Simulation summary

Calculations on Si substituting for Co at the coincidence interface of Si-terminated CoSi2(111) with Ta-terminated WC-type TaN(0001) (one antisite atom per 0.86 nm², 7:12 coincidence of surface cells, 10.9° rotation, TaN strained by -2.2% and -2.2%) with GGA-PBEsol (remark: the same calculation in r2SCAN missed its lab check; an idealized interface, with no sites tried inside the TaN; the conductor would break within itself first) yield a Rice–Wang ΔW_sep per antisite atom, antisite on the TaN fracture surface (negative = embrittling) of -0.16 eV. Calculations on Ru on the Al site at the coincidence interface between RuAl(110) and O-terminated α-quartz SiO2(0001) (one antisite atom per 1.26 nm², 10:6 coincidence of surface cells, 0° rotation, SiO2 strained by 1.1% and -1%) with RPBE (remark: the same calculation in r2SCAN missed its lab check; an idealized interface, with no sites tried inside the SiO2; the partner has distorted; the host has moments that may be an artifact; the interface was relaxed in a higher electronic state; the conductor would break within itself first; the fracture surfaces are metastable; the bare oxygen-rich face may have a lower form) yield a Rice–Wang ΔW_sep per antisite atom, antisite on the RuAl fracture surface (negative = embrittling) of -0.48 eV.